nickel vanadium bismuth oxide (NiVBiO6) in Cc was studied in RPBE, where its net moment equals 0.2 μB per atom. manganese aluminum boride (Mn3AlB) in Pm-3m (at 10 GPa) was studied in DFT-PBE, where its net moment equals 1.1 μB per atom. ordered VTa0.5Nb0.5O4 in C2/m was studied in optB88-vdW, where its net moment equals 0.3 μB per atom. Within DFT-PBEsol, Ca3VCAs2 in P-6m2 is found to have a net moment of 0.3 μB per atom.